Computed values

formula	symmetry	system	functional	remark	average displacement of first-nearest-neighbor atoms away from the defect site [Å]	maximum host-atom displacement Δr_max [Å]
RuCoNiAl	I4̄m2, #119	neutral missing Co atom, 32-atom cell	r2SCAN	-	-0.028	0.087
La₉AlSn₂	P4/mmm, #123	neutral antisite Al on the Sn sublattice, 24-atom cell	r2SCAN	-	-0.019	0.030
Cd₅ZnS₄Se₂	P3m1, #156	neutral antisite Zn on the Se sublattice (site 1 of 2), 36-atom cell	r2SCAN	-	-0.126	0.733
discandium carbide	R3̄m, #166	neutral missing Sc atom, 36-atom cell	r2SCAN	-	0.233	0.255
Zr₄Bi₃	I4̄3d, #220	neutral missing Zr atom, 28-atom cell	r2SCAN	-	-0.037	0.184
TiPd₉Al₂	P4/mmm, #123	neutral missing Pd atom (site 2 of 4), 48-atom cell	r2SCAN	-	-0.084	0.317
In3GaAl2P6	Pm	neutral P-on-Al antisite (site 1 of 2), 24-atom cell	r2SCAN	-	0.017	0.141
NbRuGe	P6̄m2, #187	neutral missing Ru atom, 36-atom cell	r2SCAN	-	-0.142	0.142
Co₄Al₃Ge	Pmmm, #47	neutral missing Co atom (next to 6 Al, 6 Co and 2 Ge), 32-atom cell	r2SCAN	doubtful	-0.016	0.083
Cs₄CaF₅	I4/m, #87	neutral missing F atom (next to 2 Ca), 30-atom cell	r2SCAN	-	0.006	0.100
Zn6S2SeTe3	Cm	neutral Te vacancy (site 3 of 3), 36-atom cell	HSE06	-	-0.124	0.803
Ge₇S₂Se₃Te₂	Cm, #8	neutral antisite S on the Te sublattice (site 2 of 2), 42-atom cell	r2SCAN	-	-0.086	0.254
In₄Al₂PAs₅	P3m1, #156	neutral missing As atom (site 2 of 5), 36-atom cell	r2SCAN	-	-0.189	0.880
Ga₅AlP₃As₃	P3m1, #156	neutral missing As atom (site 1 of 3), 36-atom cell	r2SCAN	-	-0.224	0.357
Ti₄NiAgAl₆	Imm2, #44	neutral missing Al atom (site 3 of 6), 24-atom cell	r2SCAN	-	-0.002	0.157
Cd₆SSe₃Te₂	Cm, #8	neutral missing Te atom (site 2 of 2), 24-atom cell	r2SCAN	-	-0.062	0.838
ordered Cd₀.₅Zn₀.₅S₀.₁₂₅Se₀.₈₇₅	P3m1, #156	neutral missing Cd atom (site 4 of 4), 48-atom cell	r2SCAN	-	-0.281	0.289
Ti₅Al₂N₃	R3̄m, #166	neutral missing Ti atom (site 1 of 3), 40-atom cell	r2SCAN	-	0.073	0.102
Pt₃Ni₅GeSi₃	Pm, #6	neutral missing Si atom (next to 6 Ni and 3 Pt), 24-atom cell	r2SCAN	-	-0.075	1.698
Fe3Pt4PdNi4	Pm	neutral Ni vacancy (next to 4 Fe, 4 Ni, 2 Pd and 2 Pt), 24-atom cell	PBEsol	-	-0.010	0.082
ordered In₀.₈Ga₀.₂As₀.₂Sb₀.₈	R3m, #160	neutral antisite As on the In sublattice (site 1 of 4), 30-atom cell	r2SCAN	-	-0.014	0.044
NiAu₄Cu₃	Pmmm, #47	neutral missing Cu atom (next to 8 Au, 2 Cu and 2 Ni), 32-atom cell	r2SCAN	-	-0.023	0.079
Ga3Al3N4As2	P3m1	neutral Ga vacancy (next to 4 N), 36-atom cell	r2SCAN	-	0.114	0.657
PbCdSn₂Se₄	Pm, #6	neutral missing Sn atom (site 1 of 2), 32-atom cell	r2SCAN+rVV10	-	0.106	0.396